Calculated properties

compound	system	method	remark	log10 of the equilibrium fractional coverage by the intact molecule at 250 °C, ignoring reactions
amorphous SiO₂ with 4.1×10¹⁴ OH/cm²	diethylzinc adsorbed on a full inhibitor layer of (dimethylamino)trimethylsilane (bound by SiMe3(NMe2) + H* → SiC3H9* + C2H7N; 2.8 per nm²), less one molecule per cell,, 1.45 nm² supercell, gas pressure 10 Pa	transition-state theory on ωB97M-V//r2SCAN+rVV10	not checked against measurements; one patch of a glass that a learned potential made; the slab has a lower form; with estimated vibrations	-5.7
bare TiN(100)	bis(ethylcyclopentadienyl)ruthenium adsorbed on a full inhibitor layer of benzotriazole (bound by benzotriazole → C6H4N3* + ½ H2; 5.0 per nm²), 1.78 nm² cell, gas at 10 Pa	transition-state theory on rev-vdW-DF2//r2SCAN+rVV10	not checked against measurements; with estimated vibrations	-9.2